* YAu4Ag2 in I4/mmm, tetragonal, biaxially strained by +2% in the (001) plane, cell otherwise fixed: DFT (r2SCAN) computed band gap 0.0 eV
* beta-SnS, under uniaxial strain of +0.8% in the [010] direction: HSEsol median energy of optical transitions 3.025 eV
* C2HgN2O2 in Cmce, orthorhombic, under an applied pressure of 3 GPa: r2SCAN+D3(BJ) cell volume per atom 13 Å³ per atom
* Mn2Rh3Ge in P63/mmc, hexagonal, in the Mn2Co3Ge lattice: hybrid DFT (HSE06) net magnetic moment μ 1.4 μ_B/atom
* CsMnSb in P4/nmm, tetragonal, in the RbMnSb lattice: DFT-PBEsol effective mass of electrons 0.47 m_e
* RhSi4O10 in P4/ncc, tetragonal: r2SCAN+D3(BJ) (remark: doubtful) effective mass of electrons 4.14 m_e
* Ca4HfPtO8 in P2/m, monoclinic: DFT (r2SCAN) strong optical absorption onset E_onset at 10 μm⁻¹ 3.708 eV, reflectance at 589 nm 14.33 %, RI at 589 nm 2.218, extinction coefficient at 589 nm 0.029, RI at 193 nm 2.152
* Ni12AlAs3 in P4/mmm, tetragonal: MS-PBEl (remark: doubtful: it includes the strain energy of another functional's geometry) ΔHf -0.3 eV atom⁻¹
* Ti4GeSe10 in P-3m1, trigonal, in the Ti4SnSe10 lattice: rev-vdW-DF2 electronic density of states near the Fermi level (within about 0.4 eV) 0.392 states/eV per atom
* Pb3ZnSnS5 in R3m, rhombohedral: DFT (r2SCAN) computed band gap 0.5 eV
* Ti4CoCu8Al3 in P4/mmm, tetragonal, under an applied pressure of 8 GPa: DFT (r2SCAN) cell volume per atom 13 Å³ per atom
* In3P2As in I4/mmm, tetragonal: hybrid DFT (HSE06) electronic density of states near the Fermi level (within about 0.2 eV) 0.403 states/eV per atom